Relaxed structures from a DFT study of P on Pt's site at the coherent twin boundary on (111) in Pt (Fm-3m)

They can include metastable forms and reference structures, such as a clean host or a free molecule. Learned potentials proposed many of the starting structures, and made any amorphous part.

A guest at one site (PPt191), relaxed in r2SCAN:
192
Lattice="8.3613 -4.8274 0 0 9.6548 0 0 0 36.4897" pbc="T T T"
Pt 2.757 0.04 0.066
Pt 4.137 2.429 0.064
P 2.456 1.81 1.677
Pt 5.649 -3.223 2.242
Pt 7.022 -0.83 2.229
Pt 0.117 1.56 2.234
Pt 1.499 3.957 2.233
Pt 0.046 6.384 2.242
Pt 4.214 -0.799 2.277
Pt 5.59 1.587 2.277
Pt 4.241 4.019 2.285
Pt 7.006 4.001 2.257
Pt 2.83 6.424 2.257
Pt 1.432 8.808 2.286
Pt 7.038 -4.039 4.518
Pt 2.842 -1.634 4.531
Pt 5.62 -1.619 4.515
Pt 1.469 0.783 4.517
Pt 4.205 0.797 4.491
Pt 7.005 0.78 4.514
Pt 0.056 3.193 4.51
Pt 2.85 3.174 4.516
Pt 5.629 3.193 4.53
Pt 1.449 5.59 4.518
Pt 4.244 5.609 4.525
Pt 0.057 8.012 4.525
Pt 4.227 -2.428 6.793
Pt 7.01 -2.433 6.784
Pt 2.831 -0.013 6.781
Pt 5.625 -0.022 6.8
Pt 1.433 2.398 6.778
Pt 4.221 2.394 6.781
Pt 7.01 2.392 6.793
Pt 0.044 4.812 6.784
Pt 2.828 4.824 6.804
Pt 5.613 4.808 6.795
Pt 1.436 7.229 6.795
Pt 0.03 9.632 6.804
Pt 5.604 -3.225 9.091
Pt 1.422 -0.812 9.094
Pt 4.208 -0.81 9.089
Pt 6.997 -0.813 9.092
Pt 0.031 1.601 9.09
Pt 2.815 1.602 9.084
Pt 5.599 1.601 9.089
Pt 1.423 4.013 9.09
Pt 4.209 4.014 9.094
Pt 6.997 4.015 9.099
Pt 0.028 6.427 9.091
Pt 2.816 6.428 9.099
Pt 4.203 -2.417 11.391
Pt 6.991 -2.417 11.39
Pt 0.024 -0.003 11.394
Pt 2.809 -0.004 11.39
Pt 5.595 -0.003 11.392
Pt 1.417 2.409 11.39
Pt 4.203 2.41 11.39
Pt 6.989 2.41 11.391
Pt 0.022 4.822 11.39
Pt 2.809 4.822 11.394
Pt 5.597 4.824 11.392
Pt 1.415 7.236 11.393
Pt 6.985 -4.022 13.66
Pt 2.803 -1.611 13.661
Pt 5.589 -1.61 13.659
Pt 1.411 0.805 13.661
Pt 4.196 0.804 13.661
Pt 6.983 0.805 13.659
Pt 0.015 3.218 13.66
Pt 2.803 3.217 13.661
Pt 5.591 3.219 13.661
Pt 1.409 5.63 13.66
Pt 4.197 5.63 13.661
Pt 0.017 8.045 13.661
Pt 5.584 -3.216 15.932
Pt 1.404 -0.802 15.934
Pt 4.191 -0.802 15.934
Pt 6.978 -0.802 15.932
Pt 0.01 1.612 15.933
Pt 2.798 1.611 15.934
Pt 5.585 1.612 15.934
Pt 1.404 4.025 15.933
Pt 4.191 4.025 15.934
Pt 6.978 4.026 15.934
Pt 0.01 6.439 15.932
Pt 2.797 6.439 15.934
Pt 4.185 -2.409 18.208
Pt 6.972 -2.409 18.207
Pt 0.005 0.005 18.208
Pt 2.792 0.005 18.209
Pt 5.579 0.005 18.207
Pt 1.398 2.418 18.207
Pt 4.186 2.418 18.208
Pt 6.973 2.419 18.208
Pt 0.005 4.833 18.207
Pt 2.792 4.832 18.208
Pt 5.578 4.832 18.208
Pt 1.398 7.246 18.208
Pt 6.967 -4.016 20.482
Pt 2.786 -1.602 20.484
Pt 5.573 -1.602 20.481
Pt 1.393 0.812 20.483
Pt 4.18 0.811 20.483
Pt 6.967 0.812 20.481
Pt 0 3.225 20.48
Pt 2.786 3.225 20.483
Pt 5.573 3.225 20.484
Pt 1.393 5.639 20.482
Pt 4.179 5.639 20.482
Pt -0.001 8.053 20.482
Pt 5.567 -3.209 22.754
Pt 8.355 -3.209 22.753
Pt 1.388 -0.795 22.757
Pt 4.174 -0.796 22.756
Pt 6.961 -0.795 22.752
Pt 2.782 1.618 22.757
Pt 5.568 1.619 22.756
Pt 8.355 1.62 22.754
Pt 1.387 4.032 22.753
Pt 4.174 4.032 22.756
Pt 6.962 4.033 22.756
Pt 2.78 6.445 22.756
Pt 8.35 -4.815 25.024
Pt 4.167 -2.403 25.025
Pt 6.954 -2.402 25.019
Pt 2.776 0.012 25.029
Pt 5.561 0.013 25.024
Pt 8.349 0.013 25.019
Pt 1.383 2.425 25.023
Pt 4.169 2.425 25.029
Pt 6.956 2.428 25.025
Pt 2.775 4.838 25.024
Pt 5.561 4.839 25.025
Pt 1.381 7.254 25.025
Pt 6.95 -4.008 27.321
Pt 2.768 -1.595 27.33
Pt 5.555 -1.595 27.319
Pt 8.343 -1.594 27.313
Pt 1.374 0.819 27.325
Pt 4.163 0.82 27.33
Pt 6.95 0.821 27.319
Pt 2.769 3.235 27.325
Pt 5.557 3.234 27.33
Pt 8.343 3.232 27.327
Pt 1.376 5.647 27.321
Pt 4.164 5.648 27.327
Pt 8.335 -4.811 29.623
Pt 4.152 -2.388 29.63
Pt 6.936 -2.391 29.61
Pt 2.753 0.022 29.634
Pt 5.53 0.031 29.617
Pt 8.33 0.024 29.61
Pt 1.363 2.436 29.614
Pt 4.148 2.44 29.633
Pt 6.936 2.433 29.629
Pt 2.764 4.849 29.623
Pt 5.549 4.85 29.629
Pt 1.366 7.259 29.629
Pt 5.543 -3.186 31.895
Pt 8.32 -3.19 31.874
Pt 4.129 -0.771 31.912
Pt 6.902 -0.762 31.855
Pt 2.745 1.639 31.902
Pt 5.524 1.645 31.912
Pt 8.322 1.628 31.895
Pt 6.942 4.045 31.897
Pt 1.353 4.053 31.873
Pt 4.157 4.054 31.905
Pt 2.759 6.456 31.898
Pt 1.359 8.863 31.905
Pt 8.294 -1.564 34.101
Pt 2.758 -1.574 34.201
Pt 5.533 -1.569 34.168
Pt 1.347 0.812 34.153
Pt 4.125 0.842 34.218
Pt 6.917 0.829 34.167
Pt 5.534 3.235 34.2
Pt 8.321 3.218 34.18
Pt 2.762 3.264 34.152
Pt 6.935 5.645 34.163
Pt 1.37 5.663 34.163
Pt 4.166 5.676 34.179
Pt 1.303 2.473 36.312
Pt 6.945 -2.413 36.428
Pt 8.355 0.029 36.428
Pt 8.328 4.801 36.444
Pt 2.798 4.879 36.443
Pt 4.189 -2.378 36.478
Pt 5.566 0.011 36.48
Pt 6.947 2.398 36.477
Pt 5.563 4.821 36.464
Pt 1.398 7.264 36.465

A guest at one site (PPt191), relaxed in r2SCAN:
192
Lattice="8.3613 -4.8274 0 0 9.6548 0 0 0 36.4897" pbc="T T T"
Pt 6.908 -2.419 0.011
Pt 6.935 2.417 0.002
Pt 5.558 4.801 0.002
Pt 1.356 7.197 0.01
Pt 8.301 -3.264 2.245
Pt 4.114 -0.825 2.244
Pt 2.733 1.58 2.237
Pt 5.53 1.596 2.241
Pt 1.34 3.978 2.244
Pt 4.144 3.995 2.241
Pt 6.943 4.012 2.219
Pt 1.321 8.825 2.244
Pt 6.907 -0.83 2.252
Pt 8.307 1.582 2.257
Pt 2.731 6.4 2.251
Pt 5.521 6.407 2.257
Pt 5.538 -1.633 4.525
Pt 8.322 -1.615 4.534
Pt 1.355 0.785 4.508
Pt 4.14 0.78 4.514
Pt 6.922 0.786 4.522
Pt 2.743 3.199 4.514
Pt 5.522 3.191 4.53
Pt 8.318 3.201 4.51
Pt 1.352 5.616 4.525
Pt 4.139 5.606 4.522
Pt 6.929 5.607 4.51
Pt 2.76 8.018 4.534
Pt 6.94 -2.432 6.793
Pt 2.754 -0.016 6.788
Pt 5.542 -0.016 6.793
Pt 8.329 -0.011 6.798
Pt 1.361 2.396 6.788
Pt 4.145 2.395 6.791
Pt 6.937 2.402 6.789
Pt 2.756 4.811 6.793
Pt 5.547 4.81 6.789
Pt 8.332 4.812 6.783
Pt 1.362 7.229 6.792
Pt 4.153 7.222 6.798
Pt 8.338 -3.23 9.089
Pt 4.157 -0.815 9.093
Pt 6.943 -0.817 9.095
Pt 2.769 1.6 9.084
Pt 5.554 1.598 9.092
Pt 8.339 1.592 9.089
Pt 1.372 4.009 9.093
Pt 4.16 4.013 9.092
Pt 6.946 4.012 9.09
Pt 2.763 6.423 9.095
Pt 5.547 6.427 9.089
Pt 1.371 8.837 9.089
Pt 6.952 -2.423 11.39
Pt 2.77 -0.006 11.388
Pt 5.558 -0.007 11.393
Pt 8.346 -0.009 11.393
Pt 1.378 2.405 11.388
Pt 4.166 2.407 11.39
Pt 6.953 2.406 11.389
Pt 2.771 4.82 11.393
Pt 5.559 4.821 11.39
Pt 8.345 4.82 11.388
Pt 1.376 7.234 11.39
Pt 4.164 7.235 11.393
Pt 5.565 -1.613 13.661
Pt 8.352 -1.613 13.661
Pt 1.383 0.8 13.657
Pt 4.17 0.8 13.659
Pt 6.958 0.801 13.661
Pt 2.777 3.214 13.659
Pt 5.564 3.214 13.66
Pt 8.351 3.214 13.659
Pt 1.384 5.629 13.661
Pt 4.171 5.628 13.661
Pt 6.958 5.627 13.659
Pt 2.777 8.042 13.661
Pt 8.357 -3.219 15.931
Pt 4.177 -0.805 15.933
Pt 6.964 -0.806 15.934
Pt 2.783 1.608 15.93
Pt 5.57 1.608 15.932
Pt 8.357 1.608 15.933
Pt 1.39 4.022 15.933
Pt 4.176 4.022 15.932
Pt 6.963 4.022 15.932
Pt 2.783 6.436 15.934
Pt 5.57 6.436 15.933
Pt 1.389 8.849 15.931
Pt 4.182 -2.412 18.208
Pt 6.969 -2.412 18.208
Pt 0 0.002 18.206
Pt 2.787 0.002 18.206
Pt 5.575 0.002 18.207
Pt 1.394 2.415 18.206
Pt 4.181 2.415 18.205
Pt 6.968 2.415 18.207
Pt 0.001 4.829 18.208
Pt 2.788 4.83 18.207
Pt 5.575 4.829 18.207
Pt 1.394 7.243 18.208
Pt 6.973 -4.018 20.482
Pt 2.793 -1.604 20.482
Pt 5.581 -1.604 20.483
Pt 1.399 0.809 20.48
Pt 4.187 0.809 20.479
Pt 6.974 0.809 20.482
Pt 0.006 3.223 20.482
Pt 2.793 3.224 20.479
Pt 5.58 3.223 20.481
Pt 1.4 5.637 20.483
Pt 4.186 5.637 20.482
Pt 0.005 8.05 20.482
Pt 2.797 1.616 22.749
Pt 5.586 -3.211 22.757
Pt 1.404 -0.797 22.754
Pt 4.193 -0.797 22.754
Pt 6.98 -0.797 22.756
Pt 0.01 1.616 22.754
Pt 5.586 1.616 22.752
Pt 1.405 4.031 22.754
Pt 4.192 4.031 22.752
Pt 6.978 4.03 22.755
Pt 0.011 6.445 22.757
Pt 2.799 6.445 22.756
Pt 4.201 -2.402 25.026
Pt 6.986 -2.402 25.027
Pt 0.015 0.01 25.025
Pt 2.804 0.01 25.018
Pt 5.595 0.011 25.023
Pt 1.409 2.426 25.018
Pt 4.198 2.425 25.015
Pt 6.986 2.424 25.026
Pt 0.019 4.841 25.025
Pt 2.806 4.842 25.023
Pt 5.592 4.839 25.026
Pt 1.412 7.253 25.027
Pt 6.992 -4.007 27.332
Pt 2.807 -1.596 27.323
Pt 5.594 -1.595 27.329
Pt 1.417 0.819 27.313
Pt 4.207 0.82 27.31
Pt 6.992 0.818 27.329
Pt 0.021 3.231 27.323
Pt 2.813 3.235 27.309
Pt 5.607 3.238 27.316
Pt 1.415 5.644 27.329
Pt 4.204 5.648 27.33
Pt 0.025 8.06 27.332
Pt 4.204 -2.399 29.628
Pt 6.988 -2.389 29.634
Pt 0.038 0.023 29.632
Pt 2.825 0.021 29.603
Pt 5.601 0.026 29.624
Pt 1.43 2.437 29.603
Pt 7.015 2.441 29.641
Pt 4.242 2.45 29.585
Pt 0.024 4.841 29.628
Pt 2.822 4.839 29.624
Pt 5.621 4.856 29.641
Pt 1.425 7.247 29.634
Pt 2.852 1.648 31.827
Pt 5.614 -3.209 31.929
Pt 1.44 -0.803 31.879
Pt 4.213 -0.798 31.89
Pt 6.981 -0.766 31.907
Pt 0.023 1.649 31.88
Pt 5.614 1.645 31.894
Pt 1.414 4.048 31.89
Pt 4.23 4.04 31.894
Pt 7.023 4.055 31.945
Pt 2.827 6.429 31.906
Pt 0.028 6.467 31.927
Pt 1.484 0.858 34.038
Pt 5.587 -1.621 34.189
Pt 8.35 -1.563 34.169
Pt 4.204 0.8 34.152
Pt 6.959 0.836 34.202
Pt 2.793 3.242 34.152
Pt 5.583 3.225 34.204
Pt 1.389 5.65 34.189
Pt 4.203 5.61 34.202
Pt 2.822 8.014 34.168
Pt 7.014 -4.013 34.283
Pt 0.031 8.08 34.278
P 0.338 0.186 35.896
Pt 2.675 -0.053 36.448
Pt 1.288 2.342 36.449
Pt 4.127 2.385 36.444
Pt 5.502 -0.008 36.456
Pt 8.321 -0.015 36.471
Pt 2.741 4.771 36.456
Pt 4.145 7.215 36.471
